Simulation summary

At the ωB97M-V//r2SCAN+rVV10 level, the reaction C4H7O2* + H2O → nPrCOOH + OH* at a full inhibitor layer of butanoic acid (bound by nPrCOOH + OH* → C4H7O2* + H2O; 3.4 per nm²) on amorphous SiO2 surface bearing 4.1 OH groups per nm² (1.45 nm² cell) (remark: r2SCAN+rVV10 missed its lab check on layers' densities and losses; one patch of a glass that a learned potential made; the slab has a lower form) shows a reaction energy from the separated reactants to the adsorbed products of -0.73 eV, a ΔE_rxn (separated reactants → separated products) of 0.47 eV, a reaction energy including product desorption, relative to the separated reactants, with the surface annealed of 0.25 eV and a byproduct desorption energy, E_des of 1.19 eV.
At the r2SCAN+rVV10 level, the reaction Hf(NMe2)4 → HfC8H24N4(H)* (in which the surface's O-H bond parts, with what it took from the surface in brackets; Hf(NMe2)4 = tetrakis(dimethylamido)hafnium) at a full inhibitor layer of pinacolborane (bound by HBpin + H* → BC6H12O2* + H2; 3.3 per nm²) on amorphous HfO2 surface bearing 6.7 OH groups per nm² (1.19 nm² cell) (remark: not checked against measurements; a higher saddle may lie on the way; one patch of a glass that a learned potential made) shows an apparent barrier (transition state vs. separated reactants) of 2.34 eV and an activation barrier relative to the adsorbed state of 3.01 eV.
At the r2SCAN+rVV10 level, the reaction CCTBA → CCTBA* (between the inhibitors; CCTBA = dicobalt hexacarbonyl tert-butylacetylene) at a full inhibitor layer of (dimethylamino)trimethylsilane (bound by SiMe3(NMe2) → SiC5H14N* + ½ H2; 1.9 per nm²) on bare Ru(0001) (1.57 nm² cell) (remark: not checked against measurements; other bonds change too; the inhibitors move aside, over an unknown barrier) shows a reaction energy from the separated reactants to the adsorbed products of -4.03 eV.
According to transition-state theory on optB88-vdW//r2SCAN+rVV10, the reaction C6H9* + H2O → BuCCH + OH* at a full inhibitor layer of 1-hexyne (bound by BuCCH → C6H9* + ½ H2; 6.1 per nm²) on bare copper(111) (1.48 nm² cell, gas at 10 Pa) (remark: r2SCAN+rVV10 missed its lab check on layers' densities and losses; includes a rearrangement of the surface) has an Arrhenius activation energy referenced to the adsorbed state at 250 °C of 0.77 eV and a log10 of the rate constant from the adsorbed state in s⁻¹ at 250 °C of 3.5.
At the r2SCAN+rVV10 level, the reaction MoO2(acac)2 → C10H13MoO6* + H* (by C-H scission; MoO2(acac)2 = bis(acetylacetonato)dioxomolybdenum) on bare platinum(111) (1.67 nm² cell) (remark: this method missed its lab check on barriers; its electronic state is in doubt) shows an activation barrier relative to the adsorbed state of 0.92 eV and an apparent barrier (transition state vs. separated reactants) of -1.71 eV.
At the optB88-vdW//r2SCAN+rVV10 level, bis(ethylcyclopentadienyl)ruthenium adsorbed on a full inhibitor layer of iodoethane (bound by EtI → C2H5* + I*; 1.7 per nm²) on bare TiN(100) (1.78 nm² cell) (remark: not checked against measurements) shows an adsorption energy of the intact molecule, negative when bound of -1.71 eV.
At the rev-vdW-DF2//r2SCAN+rVV10 level, the reaction [C8H17S]* + HfCl4 → Cl* + [C8H17S]HfCl3 at a full inhibitor layer of 1-octanethiol (bound by OctSH → C8H17S* + ½ H2; 6.1 per nm²) on bare tungsten(110) (1.48 nm² cell) (remark: not checked against measurements; the top may be a constrained point on the way into the layer) shows an apparent barrier (transition state vs. separated reactants) of 5.30 eV.
According to rev-vdW-DF2//r2SCAN+rVV10, dimethylbis(methylcyclopentadienyl)hafnium adsorbed on bare molybdenum(110) (1.12 nm² cell) (remark: this method missed its lab check on desorption; the adsorbed molecule has a nearly broken bond) has an adsorption energy of the intact molecule, negative when bound of -2.09 eV.